| formula | symmetry | system | functional | result | experiment |
|---|---|---|---|---|---|
| trigonal KCoMn2O6 | P-31m, no. 162 | element: K | harmonic phonons (r2SCAN+U, with PBEsol+U's Born charges) | single-axis r.m.s. atomic displacement √⟨u²⟩ of K at T = 0 K (r2SCAN with Hubbard U) 0.0672 Å; single-axis r.m.s. atomic displacement √⟨u²⟩ of K at T = 298 K (r2SCAN with Hubbard U) 0.151 Å | - |
| trigonal Mg2BeB3CN | P3m1, no. 156 | spin-orbit: if heavy | r2SCAN | ρ(300 K) for 8 nm × 8 nm wire (r2SCAN, SOC-corrected where applicable) 49.0 μΩ·cm | - |
| hexagonal Cs2W3Mo3Te3Se3 | P-6, no. 174 | - | vdW-DF-cx | density 7.51 g/cm³; ΔE vs. competing phases 27 meV/atom | - |
| lime (CaO) | - | - | DD-r2SCANH | theoretical bandgap 6.7 eV | band gap 7.0 eV (NaCl type, approximate value) |
| orthorhombic MgSn2O3 | Pnma, no. 62 | - | Boltzmann equation in the hybrid HSE06 | κC/(κP + κC) at 300 K (phonon BTE, HSE06) 18.73 %; anisotropy factor κ_lat(max)/κ_lat(min) at T = 300 K from the BTE with the HSE06 hybrid functional 2.18; lowest directional lattice thermal conductivity at 300 K from the Boltzmann transport equation with HSE06 1.63 W m-1 K-1; average phonon linewidth as a percentage of frequency at 300 K from a BTE calculation at the HSE06 level 4.58 %; HSE06 lattice thermal conductivity κ_lat at 300 K, averaged over x, y and z 2.3 W m-1 K-1 | - |
| trigonal K3Na3Sc2In4O12 | P-3m1, no. 164 | - | r2SCAN | average volume per atom 13 Å^3/atom | - |
| orthorhombic TiNbO4(OH) | Pnma, no. 62 | - | HSE06+D3 | net spin moment 0.0 Bohr magnetons per atom | - |
| rhombohedral Co4Sn6Te3S3 | R3, no. 146 | - | r2SCAN | enthalpy of formation -0.3 eV atom⁻¹ | - |
| monoclinic GeBrCl2 | C2/c, no. 15 | - | r2SCAN+rVV10 | theoretical bandgap 0.0 eV | - |
| tetragonal VOF3 | I41/a, no. 88 | temperature: 300 | Boltzmann equation in r2SCAN | directionally averaged lattice contribution to the thermal conductivity at 300 K (DFT, r2SCAN) 0.95 W m-1 K-1; worst-direction phonon thermal conductivity kph at 300 K (Boltzmann transport, r2SCAN) 0.61 W m-1 K-1; highest-to-lowest directional ratio of lattice thermal conductivity κl at 300 K obtained by solving the BTE with r2SCAN force constants 1.82; average frequency-normalised phonon linewidth at 300 K (Boltzmann transport, r2SCAN) 4.30 %; relative coherence contribution to the lattice thermal conductivity at 300 K (BTE, r2SCAN) 44.00 % | - |
| monoclinic Y2HfGeTe6 | C2/m, no. 12 | - | r2SCAN+rVV10 | average volume per atom 32 Å^3/atom | - |
| monoclinic Cd4Sb3As | P21, no. 4 | temperature: 300 | Boltzmann equation in r2SCAN+rVV10 | average lattice thermal conductivity at 300 K from the Boltzmann transport equation with r2SCAN 0.90 W m-1 K-1; worst-direction phonon thermal conductivity kph at 300 K (Boltzmann transport, r2SCAN) 0.78 W m-1 K-1; highest-to-lowest directional ratio of lattice thermal conductivity κl at 300 K obtained by solving the BTE with r2SCAN force constants 1.40; average frequency-normalised phonon linewidth at 300 K (Boltzmann transport, r2SCAN) 4.69 %; relative coherence contribution to the lattice thermal conductivity at 300 K (BTE, r2SCAN) 15.64 % | - |